Calculated properties

Q: What does r2SCAN+rVV10 give for SiH2Cl2 adsorbed on fluorinated β-Ga2O3(010), with 2.9 terminal F and 8.7 bridging F per nm² (coverage 0.73 per nm², intact) (remark: the surface is metastable, as it has a lower form; at best metastable, as a reacted form is lower in r2SCAN+rVV10)?
A: The shortest bond from adsorbate Cl to surface Ga is 2.46 Å, the shortest bond from adsorbate Si to surface F is 1.83 Å, the largest change in Si-Cl bond length on adsorption is 0.142 Å and the largest change in Si-H bond length on adsorption is 0.008 Å.

Task: estimate the r2SCAN+rVV10 result for HfCl4 adsorption on GaN(0001) with F coverage of three quarters relative to the top Ga atoms (molecularly adsorbed at 0.95 per nm²) (remark: the slab has an unscreened polarization field; a bond of the surface opens).
Answer: shortest bond from adsorbate Cl to surface Ga 2.34 Å, shortest bond from adsorbate Hf to surface F 2.07 Å and largest change in Hf-Cl bond length on adsorption 0.330 Å